Computed values

amorphous InGaZnO4 of low density (5.53 g/cm³), Zn atom (bonded to 4 O; 2.40 Å from the defect) at interstitial H (charge -1; as a hydroxyl; nearest metals Zn at 2.4 Å, Zn at 2.5 Å, Zn at 2.6 Å, In at 3.3 Å and Ga at 3.4 Å)
functional: LAK on r2SCAN geometries
remark: such values missed their lab check; a learned potential made the glass; it may ionize in a larger cell; metals trap two of the electrons, and in HSE06 such forms are almost never as stable as charge +1; includes a lasting rearrangement of the glass; the sign means little, as η is near 1
⁶⁷Zn NQCC (C_Q): -14.3 MHz